First-principles data

Formula; System; Functional; Remark; Result
gallium zinc oxide (amorphous, 5 Ga per 1 Zn); Ga atom (bonded to 4 O at 1.85 to 1.87 Å), defect-free, quenched sample 8; LAK on r2SCAN geometries; "such values missed their lab check; a learned potential made the glass"; nuclear quadrupole coupling constant C_Q of ⁷¹Ga 11.4 MHz
Ga2O3 in the amorphous state; Ga atom (bonded to 4 O at 1.82 to 1.89 Å) (the 3rd highest in coupling of 4 such), defect-free, quenched sample 8; LAK on r2SCAN geometries; "such values missed their lab check; a learned potential made the glass; the sign means little, as η is near 1"; nuclear quadrupole coupling constant C_Q of ⁷¹Ga 12.0 MHz
indium gallium oxide (amorphous, 1 In per 5 Ga); Ga atom (bonded to 4 O at 1.79 to 1.91 Å) (the higher in coupling of 2 such), defect-free, quenched sample 4; r2SCAN with semicore states; "such values missed their lab check; a learned potential made the glass"; nuclear quadrupole coupling constant C_Q of ⁷¹Ga 30.2 MHz
indium gallium oxide (amorphous, 1 In per 2 Ga); "Ga atom (bonded to 5 O; 3.41 Å from the defect) at interstitial H (charge -1; as H on metal; nearest metals Ga at 1.7 Å, In at 1.9 Å, In at 2.4 Å, Ga at 2.9 Å and Ga at 3.4 Å)"; HSE06 on r2SCAN geometries; "such values missed their lab check; a learned potential made the glass; usually not the lowest form at this charge"; nuclear quadrupole coupling constant C_Q of ⁷¹Ga 17.6 MHz
In-Ga-Zn oxide (amorphous, 1:4:1 metal atomic ratio); Ga atom (bonded to 4 O at 1.81 to 1.88 Å), defect-free, quenched sample 3; r2SCAN with semicore states; "such values missed their lab check; a learned potential made the glass; the sign means little, as η is near 1"; nuclear quadrupole coupling constant C_Q of ⁷¹Ga 17.1 MHz
amorphous In-Ga-Zn oxide (In:Ga:Zn = 2:3:1); "Ga atom (bonded to 5 O; 2.99 Å from the defect) at interstitial H (charge -1; as a hydroxyl; nearest metals Ga at 2.4 Å, Zn at 2.6 Å, In at 2.8 Å, Ga at 3.0 Å and Ga at 3.1 Å)"; LAK on r2SCAN geometries; "such values missed their lab check; a learned potential made the glass; metals trap two of the electrons, and in HSE06 such forms are almost never as stable as charge +1; includes a lasting rearrangement of the glass"; nuclear quadrupole coupling constant C_Q of ⁷¹Ga 14.3 MHz
gallium zinc oxide (amorphous, 2 Ga per 1 Zn); "Ga atom (bonded to 4 O; 3.99 Å from the defect) at interstitial H (charge -1; as a hydroxyl; nearest metals Zn at 2.3 Å, Ga at 2.4 Å, Ga at 2.5 Å, Zn at 2.6 Å and Ga at 3.3 Å)"; LAK on r2SCAN geometries; "such values missed their lab check; a learned potential made the glass; it may ionize in a larger cell; metals trap two of the electrons"; nuclear quadrupole coupling constant C_Q of ⁷¹Ga -11.0 MHz
indium gallium oxide (amorphous, 1 In per 1 Ga); "Ga atom (neighbours O at 1.83, 1.85 and 1.89 Å; H at 1.65 Å; nearest metal Ga at 3.19 Å; 1.64 Å from the defect) at an O vacancy holding one H (charge +1; as H on metal; the missing O was bonded to 1 In and 2 Ga; nearest metals Ga at 1.6 Å, In at 2.2 Å, Ga at 2.8 Å, In at 3.4 Å and Ga at 3.6 Å)"; DFT (r2SCAN); "such values missed their lab check; a learned potential made the glass; includes a lasting rearrangement of the glass"; "nuclear quadrupole coupling constant C_Q of ⁷¹Ga 12.0 MHz; electric-field-gradient (EFG) asymmetry η 0.28"